Simulation summary

Calculations on monoclinic Zr₄Fe₂Pt₂SbAs₃ [No. 5] with MS0 (remark: doubtful: it includes the strain energy of another functional's geometry) yield an E_mix (ref. Zr₂FePtSb₂ and Zr₂FePtAs₂, both I-42d) of 17.05 meV/atom.
With HSE06, we obtain for tetragonal LaRh₂SbAs (100) [No. 129] (film thickness 8.8 Å) (remark: doubtful: it includes the strain energy of another functional's geometry) a surface energy σ of 1.11 J/m2.
Calculations on monoclinic YFeF₆ (100) [No. 12] (film thickness 7.9 Å) with PBEsol yield a work function of 7.82 eV.
Calculations on Ta substituting for Hf in HfNi6Sb [P4/mmm] (1 in 4) with vdW-DF3-opt1 yield a density of states within about 0.4 eV of the Fermi energy of 0.568 states/eV per atom.
Calculations on a substitutional boron impurity at the carbon site in monoclinic CsC₂O₂ [No. 12] (substituted fraction x = 1/16) with r²SCAN yield a unit-cell edge length a of 11.12 angstrom, a lattice constant b of 7.014 angstrom, a c of 4.865 angstrom, a mean distance between the dopant and the closest atom of 1.282 angstrom and a volume change per atom of 0.543 %.
With PBEsol, we obtain for tetragonal Ta₅Mo₂ (100) [No. 139] (film thickness 4.8 Å) a calculated E_gap of 0.00 eV.
With r²SCAN, we obtain for a neutral Ca-on-Ru antisite in CaLa2RuO6 [P21/c] (40-atom cell) a total magnetization of the cell of 8 μB and a largest atomic spin magnetic moment of 1.698 μB.
Calculations on a substitutional hydrogen impurity at the oxygen site in tetragonal bismuth oxytelluride (Bi₂O₂Te) [No. 139] (25% H doping) with PBEsol (remark: doubtful: the average over energy may be far from the value at the Fermi level itself, and can even change the other way) yield a density of states within about 0.4 eV of the Fermi energy of 0.333 states/eV per atom.